Simulation summary

crystal & symmetry & case & method & remark & result \\
\hline
NbTi3O8 & P2/m & +1% biaxial strain in the (010) plane & vdW-DF-cx & - & E(ε) − E(0) 2.274 meV per atom; average in-plane stress (σxx + σyy)/2 (tensile > 0) 3.772 GPa \\
trigonal Sn2C3Si3 & P3m1 & - & SevenNet-l3i5 (machine-learned potential) & doubtful: it relaxed to a cell whose proportions differ from the given one's by over 8% & lowest optical phonon frequency at Γ (imaginary shown as negative) 72.50 cm-1 \\
SnSc2Te4 & I-4m2 & - & LDA & doubtful: it includes the strain energy of another functional's geometry & ΔEf -0.8 eV/atom \\
cubic lanthanum ditelluride & Pa-3 & - & PBE+D3(BJ) & doubtful & average DOS within approximately ±0.4 eV of the Fermi level 0.855 states/eV per atom \\
monoclinic Ba2LaVO6 & C2/m & - & WC & - & ΔEf -3.1 eV/atom \\
rhombohedral Sc2LaAlO6 & R3 & on the lattice of Sc2InAlO6 & r2SCAN & doubtful & electron band mass 2.55 m₀ \\
orthorhombic Li2CoGe2O6 & Fdd2 & - & PBE+U & - & lattice parameter along the a axis 7.552 Å; lattice parameter b 19.77 Å; lattice parameter c 7.477 Å \\
PrHg2 & P6/mmm & +2.4% shear strain between [1-100] and [0001] & SCAN & not the ground state; doubtful: it relaxed to a cell whose proportions differ from the given one's by over 8% & total magnetic moment per atom 0.9 μB/atom \\